DFT results

At the r²SCAN+rVV10 level, F2 Hg3 S2 [#199] shows a magnetic moment of 0.00 μB per atom.